Formula  Symmetry  Case  Method  Remark  Ionization energy [eV]
Ga1 In3 S1 Se3  Pm  sheet, 3 layers  PBE+D4  doubtful  5.18
Cd1 S1 Se2 Zn2(010) surface  Cm  8.1 Å film  LDA  -  6.06
C1 O2 Ti2(100) surface  I-4m2  9.8 Å film  LDA  -  4.65
GeBi2Te4  -  sheet, under +1% of biaxial strain in its plane  r2SCAN  -  5.37